Within r²SCAN with semicore states, a Zn atom (bonded to 4 O at 1.94 to 2.00 Å) (the highest in coupling of 3 such) in amorphous Ga-Zn oxide (Ga:Zn = 1:5) (defect-free, quenched sample 7) (remark: such values missed their lab check; a learned potential made the glass) is found to have a ⁶⁷Zn NQCC (C_Q) of 10.1 MHz.